Q: What does hybrid DFT (HSE06) give for the (11-20) facet of IrPd5 in P-6m2 (5.5-Å-thick slab)?
A: The density of states within about 0.2 eV of the Fermi energy is 1.045 states/eV per atom.

Task: estimate the rev-vdW-DF2 result for a sheet of PdSeS in P3m1 (5 layers).
Answer: density of states within about 0.2 eV of the Fermi energy 0.376 states/eV per atom

Q: What does OFR2 give for Ag4Zn5 in I4/mmm?
A: The density of states within about 0.2 eV of the Fermi energy is 0.245 states/eV per atom.

Q: What does hybrid DFT (HSE06) give for a thin (010)-oriented layer of IrRhAl4 (slab thickness of about 7 Å, indexed in the ordered cell, Al atoms nearest the surface replaced with Pt)?
A: The density of states within about 0.2 eV of the Fermi energy is 0.439 states/eV per atom.

Task: estimate the r2SCAN+D3(BJ) result for the (10-10) facet of La6AlSb2 in P-62m (22.0-Å-thick slab).
Answer: density of states within about 0.2 eV of the Fermi energy 1.280 states/eV per atom

Task: estimate the hybrid DFT (HSE06) result for Ni3Si in Pm-3m.
Answer: density of states within about 0.2 eV of the Fermi energy 0.333 states/eV per atom and average Fermi velocity 1.929 10⁵ m/s

Q: What does r2SCAN+D3(BJ)-ATM give for the (010) facet of RuAgO4 in P-1 (14.4-Å-thick slab)?
A: The density of states within about 0.2 eV of the Fermi energy is 0.367 states/eV per atom.

Q: What does DFT (PBEsol) give for the (110) facet of ZrRh5In4 in P4/mmm (4.6-Å-thick slab)?
A: The density of states within about 0.2 eV of the Fermi energy is 0.660 states/eV per atom.

Q: What does hybrid DFT (HSE06) give for the (100) facet of AuAl in Pnma (12.4-Å-thick slab) (remark: doubtful)?
A: The density of states within about 0.2 eV of the Fermi energy is 0.299 states/eV per atom.

Q: What does DFT (r2SCAN) give for ScNb2Si2 in P4/mbm?
A: The density of states within about 0.2 eV of the Fermi energy is 0.417 states/eV per atom.

Q: What does DFT (PBEsol) give for a thin (10-10)-oriented layer of Hf2AlB6 (t_film ≈ 9 Å, surface ∥ parent {11-20}_hex, Nb replacing the outermost Hf)?
A: The density of states within about 0.2 eV of the Fermi energy is 0.324 states/eV per atom.

Task: estimate the DFT (PBEsol) result for the (010) surface of VS in Pnma (9.5 Å film).
Answer: density of states within about 0.2 eV of the Fermi energy 0.967 states/eV per atom

Q: What does vdW-DF-cx give for the (010) facet of PdAu4Al in Amm2 (8.0-Å-thick slab)?
A: The density of states within about 0.2 eV of the Fermi energy is 0.423 states/eV per atom.

Q: What does DFT (PBEsol) give for the (10-10) surface of Zr6GaBi2 in P-62m (19.9 Å film)?
A: The density of states within about 0.2 eV of the Fermi energy is 0.768 states/eV per atom.

Task: estimate the hybrid DFT (HSE06) result for the (10-10) facet of Mg3La3PdAu2 in P-62m (6.7-Å-thick slab).
Answer: density of states within about 0.2 eV of the Fermi energy 0.588 states/eV per atom

Task: estimate the PBEsol+SOC result for Mn2FeAs in F-43m.
Answer: density of states within about 0.2 eV of the Fermi energy 0.778 states/eV per atom, largest atomic spin magnetic moment 2.620 μB and maximum absolute local orbital moment 0.015 μB

Task: estimate the DFT (LDA) result for the (110) facet of ordered ZrIn0.5Al0.5 in P4/mmm (6.5-Å-thick slab).
Answer: density of states within about 0.2 eV of the Fermi energy 0.995 states/eV per atom

Task: estimate the DFT (r2SCAN) result for a (101) film of Ta4PtNi (about 8 Å thick, with Co for the outermost Ni).
Answer: density of states within about 0.2 eV of the Fermi energy 0.859 states/eV per atom

Q: What does DFT (PBEsol) give for the (10-10) facet of NbPdSi in P-62m (9.2-Å-thick slab)?
A: The density of states within about 0.2 eV of the Fermi energy is 0.631 states/eV per atom.

Task: estimate the hybrid DFT (HSE06) result for Ta3W4Cr in P4/mmm.
Answer: density of states within about 0.2 eV of the Fermi energy 0.439 states/eV per atom

Task: estimate the HISS result for Fe2Co2PtNi in P-3m1.
Answer: density of states within about 0.2 eV of the Fermi energy 0.214 states/eV per atom, near-EF spin polarization -5.06 % and largest atomic spin magnetic moment 3.424 μB

Task: estimate the DFT (PBEsol) result for the (100) facet of CaNi2SiAs in I4mm (6.0-Å-thick slab).
Answer: density of states within about 0.2 eV of the Fermi energy 0.669 states/eV per atom

Task: estimate the hybrid DFT (HSE06) result for the (100) facet of Ti2RuNiGe2 in Pmn21 (7.6-Å-thick slab).
Answer: density of states within about 0.2 eV of the Fermi energy 0.457 states/eV per atom

Task: estimate the DFT (r2SCAN) result for the (100) facet of LaRh2Si2N in I4/mmm (4.0-Å-thick slab).
Answer: density of states within about 0.2 eV of the Fermi energy 0.511 states/eV per atom